{"compound": "SrMgCdSn2", "space_group": "F222", "method": "r²SCAN", "volume [Å³ per atom]": 28.2}
{"compound": "MgPb2Sn2Te5", "space_group": "Imm2", "method": "PBEsol", "volume [Å³ per atom]": 31.1}
{"compound": "Pd2Cd5Au", "space_group": "Cmmm", "method": "TM", "volume [Å³ per atom]": 17.8}
{"compound": "Mn2FePd", "space_group": "Pmm2", "system": "at 4 GPa", "method": "WC", "remark": "doubtful: the cells may be in different spin or electronic states, so their differences needn't come from the stated change", "density of states within about 0.2 eV of the Fermi level [states/eV per atom]": 1.202, "mean Fermi velocity [10⁵ m/s]": 2.010}
{"compound": "Ta2WMoSe8", "space_group": "P3m1", "method": "r2SCAN+rVV10", "lattice constant a [Å]": 3.379, "lattice constant c [Å]": 26.05, "density [g/cm³]": 8.209, "mean distance to the nearest neighbour [Å]": 2.561}
{"compound": "MgHg2Cd2S5", "space_group": "Imm2", "method": "PET-OMAD-S (machine-learned potential)", "volume [Å³ per atom]": 24.5}
{"compound": "AlAsO4", "space_group": "I4_1/amd", "method": "r²SCAN", "energy of formation [eV per atom]": -1.95, "expt.": "AlAsO4 (P3121): formation enthalpy = -1431.1 kJ/mol (298.15 K)"}
{"compound": "MgMoAu2", "space_group": "P4/mmm", "method": "TM", "volume [Å³ per atom]": 16.4}
{"compound": "HfNbBN", "space_group": "R3m", "method": "HSE06", "calculated band gap [eV]": 0.00}
{"compound": "Bi2SbS", "space_group": "R-3m", "method": "WC", "density of states within about 0.2 eV of the Fermi level [states/eV per atom]": 0.504, "mean Fermi velocity [10⁵ m/s]": 9.813}
{"compound": "Ag2GeSe2Te", "space_group": "Cmc2_1", "method": "r²SCAN", "lowest optical phonon at the zone centre (negative if imaginary) [cm⁻¹]": 23.05, "mean lattice thermal conductivity at 300 K [W/(m K)]": 0.433, "mean lattice thermal conductivity at 300 K with a single isotope of each element [W/(m K)]": 0.434}
{"compound": "WMoS3Te", "space_group": "P3m1", "method": "r2SCAN+D3(BJ)", "lowest optical phonon at the zone centre (negative if imaginary) [cm⁻¹]": 28.95}